{"formula": "3C-SiC", "case": "O_C–O_C, 3C polytype, charge +2, Cs symmetry", "xc": "HSE06 at r2SCAN's lattice", "average distance to 3 neighbouring Si atoms from the defect O whose closest Si is nearer [Å]": 1.806, "average O–Si bond length (3 bonds) for the defect O atom farther from its nearest Si [Å]": 1.861}